Computed values

| Compound | Space group | System | Functional | Result |
|---|---|---|---|---|
| Rb3NaMg4F12 | Im-3m | +0.75% biaxial strain in the (111) plane | PET-OMat-S (machine-learned potential) | strain energy per atom 0.642 meV per atom; ⟨σ_∥⟩ (tension positive) 0.997 GPa |
| GeSi2O6 | C222 | +2.25% biaxial strain in the (001) plane, other dimensions held | rigid-ion Morse (force field) | strain energy per atom 12.27 meV per atom; ⟨σ_∥⟩ (tension positive) 5.657 GPa |
| In7PAs6 | #146 | +3% biaxial strain in the (11-20) plane, other dimensions held | GFN1-xTB (tight binding) | strain energy per atom 17.29 meV per atom; ⟨σ_∥⟩ (tension positive) 3.144 GPa |
| WMoS2Te2 | P3m1 | +6.75% shear strain between [1-100] and [0001] | optB88-vdW | strain energy per atom 1.807 meV per atom; σ_shear -0.061 GPa |
| kesterite-type CZTSe | - | +1.5% biaxial strain in the (001) plane | PW91 | strain energy per atom 1.985 meV per atom; ⟨σ_∥⟩ (tension positive) 0.868 GPa |
| Si2C3 | #119 | -1.2% uniaxial strain along [001] | r²SCAN | strain energy per atom 1.919 meV per atom; σ_uniaxial (tensile > 0) -5.335 GPa |
| TaNbN2 | #40 | +1.6% biaxial strain in the (100) plane | PBE | strain energy per atom 12.43 meV per atom; ⟨σ_∥⟩ (tension positive) 11.29 GPa |
| TaNbSe5 | #8 | +1.5% uniaxial strain along [001] | PBE | strain energy per atom 0.053 meV per atom; σ_uniaxial (tensile > 0) 0.247 GPa |